Computed values

At the transition-state theory on optB88-vdW//r2SCAN+rVV10 level, the reaction Hf(NMe2)4 → C8H23HfN4* + H* (by C-H scission; Hf(NMe2)4 = tetrakis(dimethylamido)hafnium) at a full inhibitor layer of trimethoxy(phenyl)silane (bound by SiPh(OMe)3 → SiC9H13O3* + ½ H2; 1.3 per nm²) on clean W(110) surface (1.48 nm² cell, gas at 10 Pa) (remark: not checked against measurements; other bonds change too; with estimated vibrations) shows a decadic logarithm of the reverse reaction rate constant, k in s⁻¹, at 250 °C of 0.6.
According to HSE06 hybrid DFT, interstitial hydrogen in amorphous indium gallium oxide (In:Ga = 1:1) (180-atom sample no. 3) (remark: a learned potential made the glass; the activation energy is too high, to judge by measurements) has a migration energy for long-range transport measured from the global-minimum site, charge state +1 of 1.54 eV.
At the r2SCAN+rVV10 on rescaled rev-vdW-DF2 geometries level, a single Ru dopant replacing a host atom 2.5 Å under the Mo(111) surface (remark: the same calculation in rev-vdW-DF2 missed its lab check on pure metals) shows a formation energy of substitutional Ru on the Mo site (referenced to the elemental solids) of 0.53 eV and a solute segregation energy (zero at the corresponding site 5.2 Å deep, negative where this site is more stable) of -0.05 eV.
At the a mean-field microkinetic model on r2SCAN+rVV10//rev-vdW-DF2 (worse than guessing on published processes) level, thermal ALD of rhodium on Rh(111) from (1,5-cyclooctadiene)(cyclopentadienyl)rhodium and H<sub>2</sub>O<sub>2</sub> (doses: 10 Pa for 2 s then 100 Pa for 10 s, with 5 s purges, cod: 1,5-cyclooctadiene) (remark: this model missed its lab check; the model has no sink for the precursor's carbon, so any that stays limits growth; the slab's lower magnetic state isn't used; no growth of Rh, with solid C favoured; that may be false, as this functional puts deposition too far uphill) shows a net growth per cycle (GPC) of Rh at 100 °C of 0.00 atoms/nm² and a net growth per cycle (GPC) of Rh at 200 °C of 0.00 atoms/nm².
At the DD-PBE0 level, the Cl-for-O substitution in amorphous In-Ga oxide with 3 In to every 1 Ga (at an O site originally bonded to Ga at 1.89 Å, Ga at 1.98 Å, In at 2.15 Å, In at 2.45 Å) (remark: a learned potential made the glass; not checked against measurements; one site in one model; the ion has left its site, so it's more like an interstitial near a neutral vacancy; includes a lasting rearrangement of the glass) shows a (+/−) defect level below the bottom of the conduction band of -1.29 eV.
At the r2SCAN meta-GGA level, an O atom (bonded to 3 Ga and 1 Zn; 3.90 Å from the defect) at interstitial H (charge +1; as a hydroxyl; nearest metals Zn at 2.3 Å, Zn at 2.4 Å, In at 2.5 Å, Ga at 2.7 Å and Ga at 3.4 Å) in amorphous InGaZnO<sub>4</sub> with a low mass density of 5.53 g cm⁻³ (remark: not checked against measurements; a learned potential made the glass; without the cell's charged background, about 0.2 eV higher per unit of positive charge; with the core hole its sign may differ) shows an O 1s BE shift (initial state only) vs. mean O BE of the defect-free film of 0.24 eV and a ΔE<sub>B</sub>(O 1s, initial state) with respect to the same site in the defect-free cell of 0.19 eV.
According to r2SCAN-D4/SMD//B3LYP-D4, the conversion of CH<sub>3</sub>C(O)OOH and Si(GeH<sub>3</sub>)(OSiH<sub>3</sub>)<sub>3</sub> to CH<sub>3</sub>COOH and Si(OGeH<sub>3</sub>)(OSiH<sub>3</sub>)<sub>3</sub> in an aqueous medium (undissociated molecules at 1 mol/L in pure water, no explicit solvent) (remark: checked against only a few measurements) has a reaction free energy at 25 °C of -460.5 kJ mol⁻¹.
According to ωB97M-V/SMD//B3LYP-D4 with 12 explicit outer waters plus a DLPNO-CCSD(T) correction found without them, the aqueous ligand substitution [TaO(OH)<sub>3</sub>(H<sub>2</sub>O)<sub>2</sub>] + C<sub>6</sub>H<sub>6</sub>O → [Ta(C<sub>6</sub>H<sub>5</sub>O)(OH)<sub>4</sub>(H<sub>2</sub>O)] + H<sub>2</sub>O (ligand, in any protonation state: phenolate) (remark: not checked against measurements, and ωB97M-V/SMD's mean absolute error on binding constants is 1.8 log units) has a common logarithm of the reaction equilibrium constant at 25 °C of -1.6.
At the TASK level, Li2PtIn [F-43m] (remark: not checked against measurements) shows a ρ₀λ figure of merit in the constant-mean-free-path approximation of 9.61 ×10⁻¹⁶ Ω m².
According to ωB97X-D3(BJ), the gas-phase conversion of the N,N'-dimethylacetamidinate complex Ir(Me-amd)(CO) to IrH(Me-amd)Cl(CO) by oxidative addition of HCl (Me-amd: N,N'-dimethylacetamidinate) has an interatomic distance of the former Cl–H bond in the product of 3.03 Å, a Cl–H Mayer bond order in the product (broken bond) of 0.00, a length of the newly formed Ir–Cl bond in the product of 2.31 Å, a MBO(Ir–Cl) for the new bond in the product of 0.83, a length of the newly formed Ir–H bond in the product of 1.53 Å and a MBO(Ir–H) for the new bond in the product of 0.97.
According to r2SCAN meta-GGA, a Ga atom (bonded to 5 O; 2.33 Å from the defect) at interstitial H (charge +1; as a hydroxyl; nearest metals Ga at 2.3 Å, Zn at 2.4 Å, Ga at 2.8 Å, In at 3.1 Å and Zn at 3.2 Å) in amorphous oxide with a metal composition of In:Ga:Zn = 4:2:3 (remark: such values missed their lab check; a learned potential made the glass) has a C_Q(⁷¹Ga) of -14.1 MHz and a quadrupole asymmetry parameter η of 0.32.
According to harmonic transition-state theory on rev-vdW-DF2, the reaction Ni(EtCp)* + O* → Ni(cyclo[C(CHCH3)CHCHCHCH])* + OH* on Ni(111) (remark: this method missed its lab check on barriers; the barrier may be too low, as DFT didn't follow the whole path) has a log10 of the forward rate constant in s⁻¹ at 200 °C, per site at unit coverages of 5.3, a log10 of the forward rate constant in s⁻¹ at 300 °C, per site at unit coverages of 6.6, a log10 of the forward rate constant in s⁻¹ at 400 °C, per site at unit coverages of 7.6 and a log10 of the reverse rate coefficient in s⁻¹ per surface site at 300 °C, for unit coverages of the reacting species of 7.4.
At the HSE06 ΔSCF on r2SCAN+rVV10 geometries level, a C atom (bonded to 3 H and Si; one of 6 alike) of intact adsorbed SiMe3(NHSiMe3) on hydroxylated monoclinic HfO<sub>2</sub> (-111) facet with 2.3 terminal OH and 2.3 μ-OH groups per nm² (coverage 0.76 per nm²) (remark: not checked against measurements) shows a core-level C 1s binding-energy shift (relative to C bonded to 3 H and Si in gaseous SiMe3(NHSiMe3)) of -0.20 eV.
According to r2SCAN+rVV10, a surface N atom (bonded to H and Si, and to Zr of the adsorbate; accepting an H bond from N; 0.1 Å above the adsorbate-free surface's top heavy atom) beside the adsorbed product of the step N-Zr(NMe2)3* + NH3 → N-Zr(NH2)(NMe2)2* + HNMe2 (earlier: Zr(NMe2)4 binds at N-H and loses NMe2 as HNMe2) on β-Si3N4(0001) with 6.0 NH2 and 6.0 NH per nm² (coverage 0.67 per nm²) (remark: the product may have lower forms) has a length of the N–H bond of 1.01 Å, a length of the N–Si bond of 1.69 Å, a substrate–adsorbate bond distance d(N–Zr) of 2.16 Å and a hydrogen-bond distance to the H of the donor N–H group of 2.27 Å.
According to LC-ωPBE-D3(BJ)/SMD//B3LYP-D4, the aqueous reaction HF + Si(SiH3)(OSiH3)3 → SiF(OSiH3)3 + SiH4 (undissociated molecules at 1 mol/L in pure water, no explicit solvent) (remark: checked against only a few measurements; the continuum hydrates HF too weakly) has a reaction free energy at 25 °C of -140.6 kJ mol⁻¹.
At the r2SCAN meta-GGA level, MoSi<sub>2</sub> (molybdenum disilicide) [I4/mmm] (C11b structure, under a constant hydrostatic pressure of 4 GPa, in tension along [100], other stresses relaxed, stress and strain counted from the hydrostatic state) (remark: not checked against measurements; approximate; only a few wavevectors were tested) shows a true stress at the onset of the first instability (soft phonon mode) of 40.9 GPa and a critical engineering tensile strain ε<sub>c</sub> for the first lattice instability of 14.7 %.
According to rev-vdW-DF2, Ru(EtCp)2 adsorbed on Ru(0001) (remark: this method missed its lab check) has an adsorbate binding energy (negative = attractive) of -1.45 eV and a formation energy E<sub>f</sub> with respect to solid ruthenium and gaseous CH<sub>4</sub> and H<sub>2</sub> of 12.67 eV.
According to PW6B95-D3(BJ)//ωB97X-D3(BJ), the gas-phase silylation ZnCl2 + SiH2Cl2 → Zn(SiHCl2)Cl + HCl (remark: not checked against measurements) has an enthalpy change of the reaction at 298 K of 89.4 kJ mol⁻¹.
At the scalar-relativistic Hartree-Fock level, an isolated pair of neutral Ne and Sr atoms (lowest electronic state found, spin-unrestricted) (remark: unlike r2SCAN's) shows a net number of unpaired spins at a separation of 0.9 Å of 2.
At the RPBE + defect scattering theory level, off-center N on Si's site in NiSi (nickel monosilicide) [Pnma] (remark: not checked against measurements) shows a direction-averaged residual resistivity per atomic percent in the dilute limit of 31.6 μΩ cm per at.%.
According to transition-state theory on ωB97M-V//r2SCAN+rVV10 with a CCSD(T) cluster correction, the reaction SiCl2(g) + Cl* → SiCl3* (insertion in a surface bond) at a surface Ge atom on Cl-covered Ge(001)-2×1 (2.56 nm² cell) (remark: not checked against measurements) has a log rate (base 10, s⁻¹ per free site) with the gas at 1 Torr as the initial state, at 300 °C of 0.6, a log rate (base 10, s⁻¹ per free site) with the gas at 1 Torr as the initial state, at 400 °C of 0.7, a log rate (base 10, s⁻¹ per free site) with the gas at 1 Torr as the initial state, at 500 °C of 0.8, a log10(k/s⁻¹) from the adsorbed state at 300 °C of 9.4, a log10(k/s⁻¹) from the adsorbed state at 400 °C of 9.7 and a log10(k/s⁻¹) from the adsorbed state at 500 °C of 10.0.
According to transition-state theory on r2SCAN+rVV10, bis(cyclopentadienyl)ruthenium adsorbed on a full inhibitor layer of ethanol (bound by EtOH → C2H5O* + ½ H2; 4.7 per nm²), less one molecule per cell, on clean Cu(111) surface (1.48 nm² cell) (remark: not checked against measurements; with estimated vibrations) has an Arrhenius activation energy for molecular desorption (250 °C) of 0.61 eV, a log₁₀ of the Arrhenius prefactor for desorption of the intact molecule, in s⁻¹, at 250 °C of 16.3, a log10 of the first-order rate constant for molecular desorption in s⁻¹ at 150 °C of 9.0, a log10 of the first-order rate constant for molecular desorption in s⁻¹ at 250 °C of 10.4 and a log10 of the first-order rate constant for molecular desorption in s⁻¹ at 350 °C of 11.3.
At the RPBE//rev-vdW-DF2 level, H<sub>2</sub> on the Al-terminated (100) surface of RuAl precovered with 14.9 F/nm² (1.07 nm² cell) (remark: the same calculation in rev-vdW-DF2 missed its lab check on clean surfaces; the surface itself rearranges) shows an adsorbate binding energy (negative = attractive) of 0.00 eV and a change in adsorption energy relative to the clean surface (positive = weaker binding) of -0.01 eV.
At the r2SCAN molecular dynamics level, a recoiling Ga atom in GaN (gallium nitride) [P6<sub>3</sub>mc] (wurtzite structure, bonded to 4 N, 192-atom cell at 0 K, kicked about 3° off the line of one of its bonds, away from that neighbour, 67° from pointing at a bonded neighbour, 72° from the c axis, on a line that passes 1.3 Å from the Ga atom 4.3 Å ahead, one trajectory after a recoil of 24.8 eV) shows a final number of gallium vacancies (V_Ga) of 1, a final number of nitrogen vacancies (V_N) of 0.00, a number of surviving interstitials, off-site atoms and antisites of 2, a N<sub>repl</sub> (same-species replacements) of 0.00 and a final distance of the primary recoil atom from its original lattice site of 3.9 Å.